Calculated properties

Compound & Space group & System & Theory & Remark & Result \\
\hline
initially bare NiSi(010) surface (Pnma, shortest axis b) at an adsorbed H coverage of 3.5 nm⁻² & - & reaction 1/2 H2(g) → H(surface), surface area of 1.13 nm² per cell & r2SCAN+rVV10 & not checked against measurements; the starting surface has a lower form & mean ΔE_rxn from zero up to this coverage -0.64 eV; avg. reaction energy, initial coverage 0.9 nm⁻², final coverage as stated -0.63 eV \\
Al-doped stepped Mo(321) (one dopant atom on the Mo site 2.3 Å below the surface) & - & - & rev-vdW-DF2 & - & height h of Al above the top atoms of the bare surface -2.36 Å; Al off-centering distance 0.04 Å; nearest Al–Mo separation 2.69 Å; atoms-in-molecules (AIM) charge of aluminum 1.21 e; max. host atom displacement 0.19 Å \\
(101) face of low cristobalite (SiO2) bearing 4.9 F atoms per nm² & - & etch step (*O)SiF3 + HCl(g) → *OH + SiClF3(g) (HCl breaking the last Si-O back bond; once the site has reacted with 2 HF), simulation cell of 1.63 nm² & r2SCAN+rVV10 & - & Si-Cl distance at the transition state (a bond that the reaction forms) 2.17 Å; O-H distance at the transition state (a bond that the reaction forms) 1.29 Å; scissile Cl–H bond length in the transition structure 2.58 Å; scissile Si–O bond length in the transition structure 1.77 Å; lower limit on the imaginary-mode frequency νi at the saddle point 402 cm^-1 \\
free pair of neutral magnesium and xenon atoms & - & lowest electronic state found, relative to the separated-atom limit & scalar-relativistic LDA & not checked against measurements & pair potential V(r) at r = 1.8 Å 8.748 eV; pair potential V(r) at r = 2 Å 4.697 eV; pair potential V(r) at r = 2.2 Å 2.584 eV; pair potential V(r) at r = 2.4 Å 1.446 eV; pair potential V(r) at r = 2.6 Å 0.805 eV; pair potential V(r) at r = 2.8 Å 0.430 eV \\
amorphous In-Ga-Zn-O (In:Ga:Zn = 1:1:4) & - & O atom (bonded to 1 In, 2 Ga and 1 Zn at 1.91 to 2.31 Å), quenched, defect-free, sample ID 2 & r2SCAN & such values missed their lab check; a learned potential made the glass & C_Q (e²qQ/h) of ¹⁷O -2.70 MHz; EFG tensor asymmetry 0.80 \\
free pair of neutral iodine and tungsten atoms & - & lowest electronic state found, head-on collision, vs. center-of-mass energy & scalar-relativistic r2SCAN & not checked against measurements & minimum internuclear distance at a collision energy of 300 eV 1.008 Å; minimum internuclear distance at a collision energy of 1000 eV 0.752 Å; minimum internuclear distance at a collision energy of 3000 eV 0.554 Å \\
SiH4* dissociation to SiH3* + H* on Cl/Rh(111) with 7.0 Cl atoms/nm² & - & in-plane cell area 1.01 nm² & optB88-vdW//rev-vdW-DF2 & the same calculation in rev-vdW-DF2 missed its lab check on clean surfaces' barriers; an adsorbed state may be short-lived & reverse activation barrier from the separately adsorbed products 0.09 eV \\
heavily Al-doped ZnO (P6₃mc) at a doping level of 8.8×10²⁰ cm⁻³ (2.08% of Zn replaced) & - & periodically repeated neutral impurity with 3m point symmetry, at the pure host's r2SCAN lattice constants & r2SCAN & not checked against measurements & mean nearest-neighbour distance of aluminum 1.788 Å; distance from Al to its closest neighboring atom 1.788 Å; max. Al NN distance 1.790 Å; Al off-centering distance 0.01 Å; avg. NN bond length of the replaced host atom (undoped) 1.973 Å \\
bare m-HfO2(-111) surface & - & O atom (in ClMoO2; bonded to Mo, and to Hf of the surface; O-Mo 1.72 Å, O-surface Hf 2.29 Å) of the adsorbed product of the step MoO2Cl2 → MoO2Cl* + Cl*, θ = 0.76 nm⁻² & r2SCAN ΔSCF on r2SCAN+rVV10 geometries & not checked against measurements; the product may have lower forms & O 1s core-level shift (CLS) from the line of O bound to Mo in gas-phase MoO2Cl2 -1.43 eV; ΔBE_initial(O 1s) vs. O bonded to Mo in MoO2Cl2(g) 0.05 eV; screening term in ΔEB(O 1s) relative to Mo-bound O in MoO2Cl2(g) -1.48 eV \\
reaction Ru(PhEt)(chd)* → Ru(cyclo[CH2CHCHCHCHCH])(PhEt)* + H* on Ru(0001) precovered with 0.6 PhEt per nm² & - & 1.59 nm² cell, PhEt: ethylbenzene, chd: 1,3-cyclohexadiene & harmonic transition-state theory on rev-vdW-DF2 & this method missed its lab check on clean surfaces' barriers; any barrier to entering the layer is left out; may be too fast, as any rise to the separated fragments isn't counted & log10(reaction probability per collision from the gas) at 300 °C, site blocking by the layer ignored 0.0 \\
silver & Fm-3m, No. 225 & unsupported nanowire of diameter 1.06 nm with its axis along [100], made, 21 atoms/cell, 300 K, I ∥ wire axis & PBEsol on rescaled r2SCAN geometries & not checked against measurements & ballistic conductance at E − EF = -0.2 eV 9.14 G₀; ballistic conductance at E − EF = -0.1 eV 9.91 G₀; ballistic conductance at E − EF = +0.1 eV 8.49 G₀; ballistic conductance at E − EF = +0.2 eV 7.91 G₀ \\
isolated slab of 10 cation layers cut parallel to the (010) plane of β-Ga2O3 (space group C2/m) & - & planes indexed using lattice constants 12.2, 3.0, 5.8 Å, after adsorption of 7 HF on each face of the 69 Å² cell & r2SCAN+rVV10 & not checked against measurements & expansion (+) or contraction (−) of the 1–2 cation layer spacing relative to bulk (numbering starts at the outermost layer, both faces averaged) 8.7 %; expansion (+) or contraction (−) of the 2–3 cation layer spacing relative to bulk (numbering starts at the outermost layer, both faces averaged) -4.4 %; expansion (+) or contraction (−) of the 3–4 cation layer spacing relative to bulk (numbering starts at the outermost layer, both faces averaged) 2.9 %; expansion (+) or contraction (−) of the 4–5 cation layer spacing relative to bulk (numbering starts at the outermost layer, both faces averaged) -2.2 %; expansion (+) or contraction (−) of the 5–6 cation layer spacing relative to bulk (numbering starts at the outermost layer, both faces averaged) 1.7 % \\
oxidation of the Si-Si linkage in Si(SiH3)3-SiH3 (a molecular model of silicon) in aqueous media with H2O2 as the oxidant & - & 3 extra explicit H2O, [etchant] = 1 M, multistep oxidation pathway & r2SCAN-D4/SMD//B3LYP-D4 & this method missed its lab check & ΔG‡ at 25 °C (maximum rise in G from the reactants or any prior minimum) 87.5 kJ/mol; log10(k_Eyring/s⁻¹) per bond at 25 °C with 1 mol/L etchant -2.5 \\
amorphous InGaZnO4 quenched at 3 K/ps & - & O atom (bonded to 3 In and 1 Ga; 3.44 Å from the defect) at an O vacancy holding one H (charge -1; as H on metal; the missing O was bonded to 2 In and 1 Zn; nearest metals In at 1.8 Å, In at 1.8 Å, Zn at 2.0 Å, Ga at 3.0 Å and Ga at 3.4 Å) & r2SCAN & not checked against measurements; a learned potential made the glass; metals trap two of the electrons, and in HSE06 such forms are almost never as stable as charge +1; without the cell's charged background, about 0.2 eV higher per unit of positive charge; with the core hole its sign may differ & initial-state oxygen 1s core-electron binding energy minus its mean value in the film without defects -0.06 eV; initial-state O 1s core-level binding energy shift relative to the same atom in the defect-free structure -0.19 eV \\
adsorbed AlCl3 on unpassivated Ge(100) with a p(2×2) buckled-dimer reconstruction & - & coverage 0.78 × 10¹⁴ cm⁻², molecular state & r2SCAN+rVV10 & - & E_def(surface) 0.35 eV; distortion energy of the adsorbate, E_dist,ads 1.16 eV; ΔE_int of the deformed adsorbate and slab -3.29 eV; nonlocal dispersion component of E_ads -0.31 eV; ΔZPVE upon adsorption 0.01 eV; largest harmonic wavenumber of the adsorbed species 555 cm^-1 \\
tungsten trioxide & P2_1/c, No. 14 & interstitial Zn atom (Zn_i) & r2SCAN with HSE06 band edges & a lower state may be missing; a further charge may be stable & most positive stable charge state 2 e; lowest stable charge state 0.00 e \\
gas-phase ligand-exchange reaction SiH(CH3)3 + Al(CH3)3 → Si(CH3)4 + AlH(CH3)2 & - & - & PBE0-D3(BJ)//ωB97X-D3(BJ) & not checked against measurements & enthalpy of reaction at 298 K -2.4 kJ/mol \\
β-silicon nitride & - & Al–vacancy defect pair (AlSi–VN), charge +2, on the N site with 3 Si at 1.73 Å, atom: Si with 3 N at 1.66 Å, 2.4 Å from the defect & PBEsol ΔSCF on r2SCAN geometries & such values missed their lab check; the frozen core may make Si's shifts 10 to 20% too large & Si 2p binding energy shift with respect to the pristine bulk 1.66 eV \\
thermal atomic layer deposition of Mo3Si from MoI4, followed by SiCl4 and then H2, on the Si-terminated Mo3Si(110) surface & - & doses: 10 Pa for 2 s then 100 Pa for 10 s then 100 Pa for 10 s, with 5 s purges & a mean-field microkinetic model on r2SCAN+rVV10//rev-vdW-DF2 (worse than guessing on published processes) & this model missed its lab check; growth from the precursor alone may be false; no growth of Mo3Si; that may be false, as this functional puts deposition too far uphill; not yet steady & net Mo atom uptake per ALD cycle at 100 °C 0.00 atoms/nm²; net Si atom uptake per ALD cycle at 100 °C 0.00 atoms/nm² \\
O vacancy in the vicinity of the a-InGaZn4O7/a-HfO2 interface & - & 1.8 Å into the amorphous InGaZn4O7 from interface 1, total charge 0, reaction: the O vacancy + H2 → 2 H on its cations & HSE06 & one path at one site in one model; an end point may not be fully relaxed; not checked against measurements & relative energy of the final state (zero: separated neutral site and H2 gas molecule) 0.24 eV \\
c-silicon & - & Pt–H defect pair (Pt_Si–H_i), charge 0, spin 1/2, about Cs symmetry, nucleus: Si with 4 Si at 2.36 to 2.38 Å, 3.89 Å from the atom with the most spin, mean of 2 alike & DD-PBE0 on HSE06 geometries & - & spin-up minus spin-down electron count in the atom's Voronoi cell 0.020 electrons \\
SiO2 film on the Si(001) substrate in model 2 & - & Si atom (bonded to 1 H at 1.53 Å, 1 O at 1.75 Å and 3 Si at 2.34 to 2.53 Å; bonded to the added H; 2.3 Å into the Si from the interface) at a regular Si-Si bond with added H (charge -1; 1.6 Å into the Si from the interface) in a stack & HSE06 ΔSCF & atoms' shifts narrowly missed their lab check; one small model of the interface; the frozen core made Si's shifts 12% too large in test molecules & XPS binding-energy shift of Si 2p from the same atom's defect-free value -1.00 eV \\
the aqueous cleavage of the Si-O bond of Si(OH)3-OSi(OH)3 (a cluster model of SiO2) by HF with H3PO4 & - & 3 further explicit waters, etchant at 1 mol/L, its parts already together, associative path & PBE0-D3(BJ)/SMD//B3LYP-D4 & this method missed its lab check; the change with temperature is unreliable & log10 of the reaction rate per bond in 1/s from the Eyring equation at 80 °C with the preassociated etchant complex at 1 M 2.8; log10 of the reaction rate per bond in 1/s from the Eyring equation at 160 °C with the preassociated etchant complex at 1 M 2.3 \\
adsorbate-free CoSi2(111) cut to expose an intact Si-Co-Si sandwich layer & - & surface Si atom (bonded to 3 Co and 3 Si, and to Cl of the adsorbate; 0.1 Å below the adsorbate-free surface's top heavy atom) beside reacted Cl2 (split into 2 × Cl (on Co and Si)), θ = 0.91 nm⁻² & PBEsol ΔSCF on r2SCAN+rVV10 geometries & its lab check passed, but had no case like this; other products may be lower & Fermi-referenced Si 2p3/2 XPS binding energy calibrated to a single measured peak 99.75 eV; Si 2p3/2 core-level shift with respect to the substrate line 0.18 eV \\
the gas-phase dissociative electron attachment e⁻ + PtO → Pt⁻ + O & - & - & B2GP-PLYP-D3(BJ)//ωB97X-D3(BJ) & not checked against measurements; includes a large, rough spin-orbit shift & Eth (thermochemical, 0 K) 2.10 eV \\
TiN (100), bare & - & full inhibitor layer of bis(dimethylamino)dimethylsilane (bound by SiMe2(NMe2)2 → SiC4H12N* + C2H6N*), 1.78 nm² periodic slab, molecular surface concentration 1.1 nm⁻² & rev-vdW-DF2//r2SCAN+rVV10 & r2SCAN+rVV10 missed its lab check on layers' densities and losses & mean ΔE_rxn per molecule -1.23 eV; reaction energy for refilling the vacancy left by the most weakly bound molecule -1.27 eV \\
amorphous HfO2 on monolayer WSe2 & - & O atom (bonded to 4 Hf at 2.05 to 2.82 Å; 6.6 Å into the amorphous HfO2 from the interface) in a stack & HSE06 on HSE06+D3(BJ) geometries & one small model of the interface & IAO atomic charge of oxygen in the electronic ground state -0.80 e \\
RP Sr3Ti2O7 & - & (001) film at +3% biaxial strain, space group Cmc21 & r2SCAN+rVV10 & not checked against measurements & energy cost of straining the stress-free cell 218.5 meV per formula unit; in-plane stress (σxx + σyy)/2 (tensile positive) 6.2 GPa \\
Ga dangling bond (backed by three As) with added OH near the interface of Al2O3 on In0.5Ga0.5As(110) & - & 0.8 Å inside In0.5Ga0.5As from its lower (110) interface with Al2O3 (interface 2) & HISS & one site in one model; the site was built around H, so may be tight; a lower structure may be missing; the passivant also bonds to other atoms; includes a wider rearrangement of the stack; not checked against measurements & passivation reaction energy (negative if exothermic) exchanging atoms with O2 molecules and H2 molecules (Fermi level at mid-gap of In0.5Ga0.5As) -4.08 eV; passivation reaction energy (negative if exothermic) from H2O, releasing 1/2 H2 (Fermi level at mid-gap of In0.5Ga0.5As) -1.33 eV \\
Ir(111), with a quarter layer of O in fcc hollows (2×2) & - & reaction RuCp2 → C10H9Ru* + H* (dissociative adsorption), A = 1.02 nm² per surface cell & r2SCAN+rVV10 & the saddle covers only a later part of the step & d(H–C) at the TS (bond cleaved) 1.51 Å; minimum possible magnitude of the imaginary frequency at the saddle point 361 cm^-1 \\
alpha-GeTe & R3m & interstitial Cu, with the pure elements as reservoirs & rev-vdW-DF2 with HSE06 band edges & a lower state may be missing; not checked against measurements & energy of defect formation with the Fermi level at the gap centre 1.09 eV; favoured charge state with the Fermi energy at the middle of the band gap 1 e \\
free pair of neutral lithium and tantalum atoms & - & classical trajectories on the repulsive branch of the lowest potential curve found, at the stated c.m. energy & scalar-relativistic MP2 & not checked against measurements & elastic momentum-transfer cross section Qm at 100 eV 2.09 Å²; elastic momentum-transfer cross section Qm at 300 eV 1.12 Å²; elastic momentum-transfer cross section Qm at 1000 eV 0.510 Å²; elastic momentum-transfer cross section Qm at 3000 eV 0.216 Å² \\